AuKH2 (space group R-3m)
functional: r2SCAN meta-GGA
crystal density: 4.59 g/cm^3
cohesive energy: 2.51 eV/atom

NdCu2In (space group Fm-3m)
functional: r2SCAN meta-GGA
crystal density: 8.38 g/cm^3
E_hull (compound itself excluded from the hull): 36 meV/atom
density of states at the Fermi energy: 0.32 per eV per atom

Rh3Ga3Ge4 (space group Im-3m)
functional: r2SCAN meta-GGA
crystal density: 8.22 g/cm^3
E_hull (compound itself excluded from the hull): -10 meV/atom
cohesive energy: 4.48 eV/atom
density of states at the Fermi energy: 0.24 per eV per atom

RhNi3Sb8 (space group P2/m)
functional: r2SCAN meta-GGA
crystal density: 8.07 g/cm^3
E_hull (compound itself excluded from the hull): 23 meV/atom
cohesive energy: 3.58 eV/atom
density of states at the Fermi energy: 0.36 per eV per atom

kyanite-type Al2GeO5 (space group P-1)
functional: r2SCAN meta-GGA
crystal density: 4.43 g/cm^3
E_hull (compound itself excluded from the hull): -12 meV/atom
cohesive energy: 5.92 eV/atom

ZnLi2S2 (space group P3m1)
functional: r2SCAN+rVV10
crystal density: 2.93 g/cm^3
cohesive energy: 3.47 eV/atom

Fe4U2GeSi3 (space group Amm2)
functional: r2SCAN meta-GGA
crystal density: 8.90 g/cm^3
E_hull (compound itself excluded from the hull): 1 meV/atom
cohesive energy: 5.13 eV/atom
density of states at the Fermi energy: 0.55 per eV per atom

PaRbO3 (space group Fd-3m)
functional: r2SCAN+rVV10
crystal density: 6.35 g/cm^3
cohesive energy: 6.58 eV/atom

InNi5Ca3 (space group Imma)
functional: r2SCAN meta-GGA
crystal density: 5.86 g/cm^3
E_hull (compound itself excluded from the hull): 57 meV/atom
cohesive energy: 3.71 eV/atom
density of states at the Fermi energy: 0.45 per eV per atom

La3ThCN3 (space group Pm-3m)
functional: r2SCAN meta-GGA
crystal density: 7.84 g/cm^3
E_hull (compound itself excluded from the hull): 120 meV/atom
cohesive energy: 6.14 eV/atom
density of states at the Fermi energy: 0.22 per eV per atom

Pd4CdTb8Ba3O20 (space group I4)
functional: r2SCAN meta-GGA
crystal density: 8.43 g/cm^3
E_hull (compound itself excluded from the hull): 47 meV/atom

Al2Ru2SmB (space group P4/mmm)
functional: r2SCAN meta-GGA
crystal density: 7.17 g/cm^3
E_hull (compound itself excluded from the hull): -28 meV/atom
density of states at the Fermi energy: 0.40 per eV per atom

TaO5As (space group Pnma)
functional: r2SCAN meta-GGA
crystal density: 5.05 g/cm^3
cohesive energy: 5.79 eV/atom

Al4Th (space group Imma)
functional: r2SCAN meta-GGA
crystal density: 5.57 g/cm^3
E_hull (compound itself excluded from the hull): 37 meV/atom
cohesive energy: 4.37 eV/atom
density of states at the Fermi energy: 0.58 per eV per atom

ZrCaSr3O6 (space group R-3c)
functional: r2SCAN meta-GGA
crystal density: 4.85 g/cm^3
E_hull (compound itself excluded from the hull): 45 meV/atom
cohesive energy: 6.00 eV/atom

SnLaKO4 (space group P-42_1m)
functional: r2SCAN meta-GGA
crystal density: 5.52 g/cm^3
cohesive energy: 5.26 eV/atom

cubic FeBaO3
functional: r2SCAN+U
crystal density: 6.44 g/cm^3
E_hull (compound itself excluded from the hull): 46 meV/atom
density of states at the Fermi energy: 0.17 per eV per atom
lab value: FeBaO3 (perovskite type): density = 6.303 g/cm³ (X-ray cell volume)

Y2Ca5Se8 (space group Immm)
functional: r2SCAN meta-GGA
crystal density: 4.10 g/cm^3
E_hull (compound itself excluded from the hull): 9 meV/atom
cohesive energy: 4.86 eV/atom

CsLi3O2 (space group P63/mmc)
functional: r2SCAN meta-GGA
crystal density: 3.52 g/cm^3
cohesive energy: 3.35 eV/atom

Ce3B2C3 (space group Cmmm)
functional: r2SCAN+rVV10
crystal density: 6.86 g/cm^3
E_hull (compound itself excluded from the hull): 82 meV/atom
cohesive energy: 6.51 eV/atom
density of states at the Fermi energy: 0.54 per eV per atom

CsNi5InSe2 (space group P4/mmm)
functional: DFT (PBE)
crystal density: 7.07 g/cm^3
E_hull (compound itself excluded from the hull): 54 meV/atom
cohesive energy: 3.93 eV/atom
density of states at the Fermi energy: 0.68 per eV per atom

CdCa4O5 (space group I4/m)
functional: r2SCAN meta-GGA
crystal density: 4.31 g/cm^3
E_hull (compound itself excluded from the hull): 0 meV/atom
cohesive energy: 5.20 eV/atom

GaYBr (space group P-3m1)
functional: r2SCAN+rVV10
crystal density: 5.14 g/cm^3
E_hull (compound itself excluded from the hull): -44 meV/atom
cohesive energy: 4.38 eV/atom
density of states at the Fermi energy: 0.18 per eV per atom

GaCsF4 (space group P4/mmm)
functional: r2SCAN meta-GGA
crystal density: 4.76 g/cm^3
E_hull (compound itself excluded from the hull): -8 meV/atom
cohesive energy: 4.20 eV/atom

rocksalt ScC (space group Fm-3m)
functional: r2SCAN+rVV10
crystal density: 3.72 g/cm^3
E_hull (compound itself excluded from the hull): 341 meV/atom
cohesive energy: 6.24 eV/atom
density of states at the Fermi energy: 0.67 per eV per atom
lab value: density = 3.59 g/cm³

Be2SrH6 (space group I4/mmm)
functional: r2SCAN meta-GGA
crystal density: 1.89 g/cm^3
E_hull (compound itself excluded from the hull): 71 meV/atom
cohesive energy: 2.90 eV/atom

Pt2OsB2 (space group P6_3/mmc)
functional: DFT (PBE)
crystal density: 16.70 g/cm^3
E_hull (compound itself excluded from the hull): 76 meV/atom
cohesive energy: 6.57 eV/atom
density of states at the Fermi energy: 0.52 per eV per atom

LaGaGe (space group I41md)
functional: r2SCAN meta-GGA
crystal density: 6.66 g/cm^3
E_hull (compound itself excluded from the hull): 10 meV/atom
cohesive energy: 4.40 eV/atom
density of states at the Fermi energy: 0.30 per eV per atom

CaCN2 (space group R-3m)
functional: r2SCAN meta-GGA
crystal density: 2.30 g/cm^3
E_hull (compound itself excluded from the hull): -453 meV/atom
cohesive energy: 5.84 eV/atom
lab value: density = 2.29 g/cm³ (trigonal, 293 K)

SnAc3 (space group Pm-3m)
functional: DFT (PBE)
crystal density: 8.80 g/cm^3
E_hull (compound itself excluded from the hull): 73 meV/atom
cohesive energy: 3.89 eV/atom
density of states at the Fermi energy: 1.25 per eV per atom

SnLi2Te3 (space group C2/m)
functional: r2SCAN+rVV10
crystal density: 5.36 g/cm^3
E_hull (compound itself excluded from the hull): 66 meV/atom
cohesive energy: 2.99 eV/atom

CaAu2S2 (space group I41/amd)
functional: r2SCAN meta-GGA
crystal density: 7.41 g/cm^3
E_hull (compound itself excluded from the hull): 82 meV/atom
cohesive energy: 3.94 eV/atom